According to rev-vdW-DF2//r2SCAN+rVV10, (cyclopentadienyl)tris(dimethylamido)hafnium adsorbed on a full inhibitor layer of 1,2,4-triazole (bound by triazole → C2H3N3*; 3.8 per nm²) on Ru (0001), bare (supercell area of 1.57 nm²) (remark: not checked against measurements) has a molecular adsorption energy (negative if bound) of -0.76 eV.
At the ωB97M-V//r2SCAN+rVV10 level, tricarbonyl(trimethylenemethane)ruthenium adsorbed on a full inhibitor layer of (dimethylamino)trimethylsilane (bound by SiMe3(NMe2) + H* → SiC3H9* + C2H7N; 2.0 per nm²), less one molecule per cell, on β-Si3N4(0001) with 6.0 OH and 6.0 NH per nm² (1.50 nm² cell) (remark: not checked against measurements; the slab has a lower form) shows a molecular adsorption energy (negative if bound) of -0.77 eV.